Simulation summary

| crystal | symmetry | system | functional | remark | result |
|---|---|---|---|---|---|
| zirconium titanate (ZrTiO<sub>4</sub>) | Pmc2<sub>1</sub> | - | PBEsol | - | V/N 13 A^3/atom |
| ZrGeO4 | I41/a | Ag substituting for Ge, 1 in 4 | r²SCAN | - | calculated widest DOS gap near the Fermi level E<sub>F</sub> 3.022 eV; calculated energy separation between the highest filled and lowest empty states 0.666 eV |
| Ti2Pt9In | P4/mmm | W substituting for Ti, 1 in 4 | HISS | - | near-Fermi-level density of states (DOS, window half-width ≈ 0.4 eV) 0.243 states/eV per atom |
| In<sub>4</sub>AgAu<sub>7</sub>Bi<sub>2</sub>Sb<sub>2</sub> | Cm | - | r²SCAN | - | mean Au–neighbor distance (9 nearest neighbors) 2.991 Å; mean Ag–neighbor distance (9 nearest neighbors) 2.997 Å |
| SiAsS | - | neutral Si-site vacancy (V<sub>Si</sub>) in a sheet, 36-atom supercell, elemental reference states | r²SCAN | - | E<sub>f</sub> 3.7 eV |
| tetragonal lanthanum vanadate | - | Se dopant on a vanadium site (Se<sub>V</sub>), on 1 of 8 sublattice sites | rSCAN | doubtful: it includes the strain energy of another functional's geometry | ΔE<sub>sub</sub> 8.6 eV |
| Sr<sub>3</sub>Ag<sub>8</sub>In<sub>3</sub> | C2/m | Zn dopant on an In site (Zn<sub>In</sub>) (next to 6 Ag and 2 In), on 1 of 6 sublattice sites | PET-OMat-S (machine-learned potential) | - | ΔE<sub>sub</sub> 0.2 eV |
| Hf<sub>3</sub>Pt<sub>2</sub>Se<sub>10</sub> | C2/m | two-dimensional structure, 2-layer-thick film | vdW-DF-C09 | - | conduction band minimum below the vacuum level 4.8 eV |
| Cs2PbSnGeTe4 | Cm | - | PBEsol | - | V/N 37 A^3/atom |
| Sc<sub>2</sub>Se<sub>2</sub>Te | Immm | - | PBEsol | - | lowest zone-center optical phonon frequency (negative if imaginary) 48.09 cm^-1 |
| MgHfZrZn (110) surface | P4mm | 8.7 Å slab | r²SCAN | - | near-Fermi-level density of states (DOS, window half-width ≈ 0.2 eV) 0.825 states/eV per atom |
| Sr<sub>2</sub>Pb (001) surface | Pnma | 20.2 Å slab | HISS+SOC | doubtful: the gap is so narrow that the bands may be crossed or inverted | calculated bandgap energy 0.0 eV |
| NaAlP2S6 | Fdd2 | neutral S vacancy (site 1 of 3), 40-atom cell | PBEsol | - | calculated widest DOS gap near the Fermi level E<sub>F</sub> 2.479 eV; calculated energy separation between the highest filled and lowest empty states 2.479 eV |
| Mn<sub>2</sub>Ga<sub>2</sub>Si (0001) surface | P-3m1 | 10.0 Å slab | HSEsol | - | magnetic moment 1.5 Bohr magnetons per atom |
| Be<sub>2</sub>Mg<sub>4</sub>TeSe<sub>2</sub>S<sub>3</sub> | Cm | - | r²SCAN | - | formation enthalpy -1.2 eV/atom |
| ScBi<sub>2</sub>SbSe<sub>6</sub> | Cm | two-dimensional structure, 2-layer-thick film | LDA | - | m<sub>h</sub>* (harmonic average over directions) 0.763 m_e |
| TaAlN<sub>2</sub> | P3m1 | - | HSE06 | doubtful: it includes the strain energy of another functional's geometry | formation enthalpy -0.9 eV/atom |
| Mg<sub>4</sub>Sc<sub>5</sub>Rh | P4/mmm | - | r²SCAN+rVV10 | - | V/N 22 A^3/atom |
| RuCu3Al8 | Pm-3m | Pd substituting for Cu, 1 in 6 | PBEsol | - | near-Fermi-level density of states (DOS, window half-width ≈ 0.4 eV) 0.417 states/eV per atom |
| V2O3F3 | P1 | W substituting for V (site 1 of 4), 1 in 12 | HSE03 | doubtful: the cell isn't fully relaxed | calculated widest DOS gap near the Fermi level E<sub>F</sub> 2.430 eV; calculated energy separation between the highest filled and lowest empty states 2.430 eV; total spin magnetic moment of the cell 7 μB; maximum site-projected spin moment 0.796 μB |
| TaNbMo<sub>4</sub>P<sub>6</sub> | P-6m2 | Sb dopant on a P site (Sb<sub>P</sub>) (next to 3 Mo and 3 Ta), on 1 of 18 sublattice sites | r²SCAN | - | near-Fermi-level density of states (DOS, window half-width ≈ 0.4 eV) 0.439 states/eV per atom |
| MoIr (110) surface | P4/mmm | 7.7 Å slab | LDA (VWN) | doubtful: it includes the strain energy of another functional's geometry | surface energy σ 3.7 J m-2 |
| Na<sub>2</sub>LiIrCl<sub>6</sub> | R3 | neutral Cl-site vacancy (V<sub>Cl</sub>) (site 1 of 2), 40-atom supercell, elemental reference states | PET-OMat-S (machine-learned potential) | - | E<sub>f</sub> 2.9 eV |
| BaZn<sub>3</sub>P<sub>3</sub> | Pm-3n | Cd dopant on a Zn site (Cd<sub>Zn</sub>), on 1 of 12 sublattice sites | LDA | - | near-Fermi-level density of states (DOS, window half-width ≈ 0.4 eV) 0.189 states/eV per atom |